- Cs3NaU2Se6 (space group C2/m): r2SCAN+rVV10 volume per atom 33.0 Å³/atom
- MnPd6Zn (space group P4/mmm, No. 123): DFT-r2SCAN volume per atom 14.7 Å³/atom
- Zn2NiSeO6 (space group C2/c, No. 15): r2SCAN+U volume per atom 10.5 Å³/atom
- RaCoO2Br (space group Cmcm, No. 63): r2SCAN+U volume per atom 23.5 Å³/atom